Simulation summary

Compound	Space group	System	Method	Remark	Highest Γ-point phonon frequency [cm-1]
trigonal Nb<sub>2</sub>SnS<sub>2</sub>Se<sub>4</sub>	P3m1	-	r2SCAN+D3(BJ)	without LO-TO splitting	357
rhombohedral CuGeAsTe	R3m	-	PET-OMAD-S (machine-learned potential)	without LO-TO splitting	243
CsMg4PAs2	P4/mmm	at 4.5 GPa	HISS	without LO-TO splitting	352
trigonal VReP<sub>2</sub>	P-3m1	-	HSE06	without LO-TO splitting	475
rhombohedral GeSi<sub>11</sub>C<sub>2</sub>	R3m	-0.8% axial strain in the [0001] direction	SevenNet-0 (machine-learned potential)	without LO-TO splitting	678
tetragonal Cs<sub>2</sub>PbF<sub>2</sub>Cl<sub>2</sub>	I4/mmm	-	PBEsol	without LO-TO splitting	185
tetragonal Ta<sub>2</sub>Zr<sub>2</sub>Ru	I4/mmm	-	r2SCAN	doubtful: it relaxed to a cell whose proportions differ from the given one's by over 8%; without LO-TO splitting	193
trigonal InGa<sub>5</sub>Sb<sub>5</sub>As	P3m1	-	PBEsol	without LO-TO splitting	244
rhombohedral Al<sub>5</sub>N<sub>2</sub>P<sub>3</sub>	R3m	same cell size and shape as Al<sub>5</sub>N<sub>2</sub>As<sub>3</sub>	PET-OMat-S (machine-learned potential)	without LO-TO splitting	637
BaCa2SeO6	R-3	-	PBEsol	without LO-TO splitting	673
rhombohedral ZrSHCl	R3m	+1.2% axial strain in the [1-100] direction	rVV10	without LO-TO splitting	1293
SrAg5	F-43m	at 0.5 GPa	r2SCAN	without LO-TO splitting	217